Simulation summary

Formula, Symmetry, System, Theory, Remark, Result
Sc8InGaAl2N12, P-1, -, PBE0, -, calculated widest gap near the Fermi level 2.542 eV; calculated gap between filled and empty levels 2.542 eV
SrHfCu10, "P6/mmm, hexagonal", "neutral vacant Cu site (VCu) (site 3 of 3), 36 atoms per supercell", DFT-PBEsol, doubtful, net spin moment of the cell 0.003 μB; largest spin moment on one atom 0.000 μB